formula  space group  method  calculated bandgap energy [eV]
orthorhombic AgAuO2  No. 47  HSE  0.5
trigonal NaAgZrCl6  No. 163  HSE  3.9
monoclinic SrFeO2Br  No. 12  HSE  3.6
triclinic PbRuF6  No. 2  r²SCAN  0.5
Ca11Al14O32  C2  HSE  4.9
Sr2BiSnS5  Cmc21  HSE  0.0
trigonal SrSc2S3  No. 164  HSE  0.0
RbCuInCl6  C2  HSE  2.9
tetragonal Y2MnIr3Ge4  No. 115  r²SCAN  0.0
monoclinic Ba3CuPu2O9  No. 12  r²SCAN  0.9
monoclinic C6H7NO2S  No. 7  r²SCAN+rVV10  4.2
MgMn2I6  C2/m  HSE  3.5
monoclinic Ni2V4O9  No. 9  HSE  1.6
tetragonal BaCdSbH  No. 129  r²SCAN+rVV10  0.1
monoclinic Cs2OsS4  No. 11  HSE  1.4
orthorhombic GdNpSe4  No. 44  HSE  0.0
triclinic FeV(PO4)2  No. 1  HSE  2.1
monoclinic RbAgPuS3  No. 11  r²SCAN+rVV10  0.2
monoclinic Sr2HfS4  No. 11  HSE  3.4
tetragonal EuIrSiN  No. 129  HSE  0.0
orthorhombic BaSr5Ag6  No. 65  r²SCAN  0.0
monoclinic RbBiSnS3  No. 11  r²SCAN+rVV10  1.5
rhombohedral Ba4Mn3ZrO12  No. 166  HSE  3.9
orthorhombic TiNF  No. 59  HSE  1.7